First-principles data

1. Y3Mg3Ir2Cu (space group P-62m): DFT (r2SCAN) (remark: metallic, and in good metals electrons carry most of the heat) B/G 2.56, speed of sound (longitudinal) 4.32 km/s, transverse sound velocity 2.19 km/s, average elastic wave velocity v_m 2.45 km/s, Θ_D 266 K, amorphous limit of the lattice thermal conductivity 0.64 W/mK
2. YPdGa2Al4 (space group P4/mmm): DFT (r2SCAN) closest Ga–Ga contact distance 2.39 Å, minimum Pd–Al interatomic distance 2.53 Å, minimum Y–Ga interatomic distance 3.18 Å
3. LaAgZnGa2 (space group I-4m2): DFT (r2SCAN) zinc electric field gradient (V_zz) -2.10 ×10²¹ V/m², Zn-site field-gradient asymmetry parameter 0.00, magnitude of the Zn quadrupole coupling constant 6.19 MHz, highest nuclear quadrupole resonance frequency of zinc 1.86 MHz, gallium electric field gradient (V_zz) 2.02 ×10²¹ V/m², Ga-site field-gradient asymmetry parameter 0.10
4. MgFeV(P2O7)2 (space group P1): hybrid DFT (HSE06) calculated minimum direct band gap 2.45 eV
5. Y6BiP3S2 (space group C2/m): DFT (r2SCAN) perceptual lightness L* 58, CIELAB a* 0.00, CIELAB b* -7, CIE 1976 a,b chroma 7
6. Fe3PtSb8 (space group P2/m): DFT (r2SCAN) average atomic basin volume of iron from Bader analysis 13.4 Å³, average atomic basin volume of platinum from Bader analysis 22.1 Å³, average atomic basin volume of antimony from Bader analysis 24.8 Å³
7. Ga2Te5 (digallium pentatelluride) (space group Cc): r2SCAN+rVV10 effective hole mass along a direction tilted 8° from the normal to the b–c plane 0.23 m₀, m* of holes at 8° from the c-axis 0.61 m₀, m_h* along b 3.4 m₀
8. Zn3GeF8 (space group Cm): DFT (r2SCAN) electron density-of-states effective mass 1.4 m₀, N_C (300 K) 4.3e+19 cm⁻³, energy separation between the two lowest conduction bands 1.00 eV, hole effective mass m_p* 3.0 m₀, valence-band density-of-states effective mass 6.0 m₀, valence band effective density of states N_v at 300 K 3.7e+20 cm⁻³
9. Mg2Ir2Zn (space group P4/mbm): DFT (r2SCAN) real part of the dielectric function at 633 nm 6.4, dielectric loss factor ε″ at 633 nm wavelength 29
10. Tl2ZrCl5F (space group I4mm): r2SCAN + SOC r2SCAN E_g w/ SOC 3.62 eV
11. BaGaON (space group Pca2_1): DFT (r2SCAN) bulk modulus 94 GPa
12. Li3Mn2HfSe6 (space group C2/m): DFT (r2SCAN) maximum ρλ over the transport axes 67.6 ×10⁻¹⁶ Ω m², transport spin polarisation 100 %